{"compound": "chromium carbide (Cr3C2)", "space_group": "Cmcm", "system": "cobalt-on-chromium substitution (CoCr) (site 1 of 2), 1 in 18", "method": "PBEsol", "density of states within about 0.4 eV of the Fermi level [states/eV per atom]": 0.769}
{"compound": "Ag-Cu-Al compound Ag2CuAl4", "space_group": "Imm2", "system": "neutral aluminum-site vacancy (VAl) (next to 2 Ag and 10 Al), 35-atom cell", "method": "PBEsol", "density of states within about 0.4 eV of the Fermi level [states/eV per atom]": 0.329}
{"compound": "Hf2S", "space_group": "P63/mmc", "system": "Y substituting for Hf, 1 in 16", "method": "PBEsol", "density of states within about 0.4 eV of the Fermi level [states/eV per atom]": 0.433}
{"compound": "Ba2Mg6Ge3", "space_group": "P-62m", "method": "r2SCAN", "density of states within about 0.4 eV of the Fermi level [states/eV per atom]": 0.349}
{"compound": "Mg2Rh2Si", "space_group": "P4/mbm", "system": "neutral C interstitial, 40-atom cell", "method": "r2SCAN", "density of states within about 0.4 eV of the Fermi level [states/eV per atom]": 0.292}
{"compound": "platinum bismuth arsenide (PtBiAs)", "space_group": "P2_13", "method": "TPSS", "density of states within about 0.4 eV of the Fermi level [states/eV per atom]": 0.265}
{"compound": "La2Ni4GeP3", "space_group": "P-4m2", "system": "antimony-on-germanium substitution (SbGe), 1 in 4", "method": "PBEsol", "density of states within about 0.4 eV of the Fermi level [states/eV per atom]": 0.531}
{"compound": "fluorite-type PtSn2", "space_group": "Fm-3m", "method": "r2SCAN", "density of states within about 0.4 eV of the Fermi level [states/eV per atom]": 0.328}
{"compound": "InAl5P4Sb2", "space_group": "P3m1", "system": "neutral aluminum-on-antimony antisite (AlSb) (next to 1 Al and 3 In), 48-atom cell", "method": "r2SCAN", "remark": "doubtful: the average over energy may be far from the value at the Fermi level itself, and can even change the other way", "density of states within about 0.4 eV of the Fermi level [states/eV per atom]": 0.056}
{"compound": "Mg-Pd-In compound Mg4Pd3In", "space_group": "P4/mmm", "method": "PBEsol", "density of states within about 0.4 eV of the Fermi level [states/eV per atom]": 0.336}
{"compound": "Sc4Ga2CN", "space_group": "P-3m1", "system": "neutral nitrogen-site vacancy (VN), 32-atom cell", "method": "r²SCAN+SOC", "density of states within about 0.4 eV of the Fermi level [states/eV per atom]": 0.444}
{"compound": "Nb-Rh-Ni compound NbRhNi2", "space_group": "Pmmn", "system": "palladium-on-rhodium substitution (PdRh), 1 in 8", "method": "HSE06", "density of states within about 0.4 eV of the Fermi level [states/eV per atom]": 0.389}
{"compound": "ordered In2S0.5SeTe1.5", "space_group": "Cm", "system": "magnesium-on-indium substitution (MgIn) (next to 5 Te), 1 in 12", "method": "rVV10", "density of states within about 0.4 eV of the Fermi level [states/eV per atom]": 0.278}
{"compound": "V-Zn compound VZn7", "space_group": "Fm-3m", "system": "gallium-on-zinc substitution (Ga_Zn) (next to 12 Zn), 1 in 28", "method": "r2SCAN", "remark": "doubtful", "density of states within about 0.4 eV of the Fermi level [states/eV per atom]": 0.355, "spin polarisation near the Fermi level [%]": -19.78, "net spin moment of the cell [μB]": 2.923, "largest spin moment on one atom [μB]": 2.037}
{"compound": "scandium tin nitride (Sc3SnN2)", "space_group": "P6_3/mmc", "system": "oxygen-on-nitrogen substitution (ON), 1 in 12", "method": "HSE06", "density of states within about 0.4 eV of the Fermi level [states/eV per atom]": 0.214}
{"compound": "YZr4N4", "space_group": "I4/m", "method": "HSE06", "density of states within about 0.4 eV of the Fermi level [states/eV per atom]": 0.278}